DFT results

With DFT-PBEsol, we obtain for MnNa₂SSnTe₃ (Cm) a density of states within about 0.2 eV of the Fermi energy of 0.225 states/eV per atom, a near-E$_{F}$ spin polarization of -7.67 %, a shear modulus (VRH average) of 6.03 GPa, an isotropic Young's modulus in the Voigt–Reuss–Hill (VRH) scheme of 16.64 GPa, a largest atomic spin magnetic moment of 3.755 Bohr magnetons and a polycrystalline Poisson's ratio ν (Hill average) of 0.381.
With DFT-PBEsol, we obtain for SnAgNaMgS$_{4}$ (I$\bar{4}$, #82) (uniaxial [001] strain of +0.8%) an ε$_{s}$ of 8.0.
With DFT-HSE06, we obtain for SrPd2P2 (I4/mmm) (remark: doubtful: it includes the strain energy of another functional's geometry) an E$_{form}$ of -0.96 eV/atom.
Calculations on Sn$_{2}$MoHfS$_{8}$ (C2/m, #12) with optB88-vdW yield a mean atomic volume of 23.3 Å³ per atom.
Calculations on Ga$_{4}$Zr$_{3}$LuLa$_{2}$ (C222, #21) with DFT-r2SCAN yield a mean atomic volume of 24.3 Å³ per atom.
Calculations on Zr$_{4}$C$_{3}$O (Pm$\bar{3}$m, #221) with HISS+SOC (remark: doubtful: the cell and its end members may not have kept one structure) yield a formation energy referenced to the Fm$\bar{3}$m phases of ZrC and ZrO of -154.2 meV/atom.
Calculations on SiGe (R$\bar{3}$m, #166) (under biaxial strain of +1.5% in the (0001) plane) with B1WC yield a calculated E$_{g}$ of 1.00 eV. Experimentally, Si0.5Ge0.5 (alloy, amorphous) has an optical gap of 1.43 eV (film, hydrogenated a-Si,Ge:H, about 50 at.% Ge, magnetron sputtered, Tauc plot).
With PET-OMAD-S (machine-learned potential), we obtain for TaMo5 (Cmmm) (+2% biaxial strain in the (001) plane) a strain energy per atom of 12.70 meV/atom and an average in-plane normal stress (+ tensile, − compressive) of 6.364 GPa.
Calculations on Nb$_{4}$TaN$_{5}$ (Amm2, #38) (cell parameters taken from TaW$_{4}$N$_{5}$) with DFT-PBEsol (remark: doubtful) yield a dimensionless electron–phonon coupling λ$_{el}$-ph of 0.088 and an electronic MFP λ$_{e}$ (T = 300 K) of 28.19 nm.
Calculations on ZnNb$_{2}$Sc (P4/mmm, #123) with LDA (VWN) (remark: doubtful) yield an avg. Fermi velocity v$_{F}$ of 2.499 10⁵ m/s.
Calculations on ZnIrSr (P$\bar{6}$m2, #187) with DFT-PBEsol yield an E$_{form}$ of -0.14 eV/atom.
With DFT-HSE06, we obtain for SnPb (Pmma, #51) a calculated E$_{g}$ of 0.00 eV.
With r2SCAN+SOC, we obtain for SnYLa$_{2}$ (P4/mmm, #123) a mean atomic volume of 30.7 Å³ per atom.
Calculations on TaSnSbO$_{6}$ (C2, #5) with DFT-PBEsol yield an isotropic aggregate V$_{P}$ of 5.209 km/s, a transverse wave speed c$_{T}$ in a polycrystalline solid of 3.033 km/s and a Debye temperature from elastic wave velocities of 427.6 K.
Calculations on RbK2InCl4 (P2/m) with DFT-PBEsol (remark: doubtful) yield a m$_{h}$* (harmonic average over directions) of 2.767 mₑ.
Calculations on InRuSc$_{2}$ (P4/mmm, #123) with DFT-PBEsol yield a calculated E$_{g}$ of 0.00 eV.